First-principles data

1. InS3Sb (space group Cmc2_1), -1.2% uniaxial strain along [010]: HSE06+D3(BJ) calculated band gap 0.99 eV
2. sodium rubidium bismuth telluride NaRbBi2Te4 (space group C2): SG4 calculated band gap 0.83 eV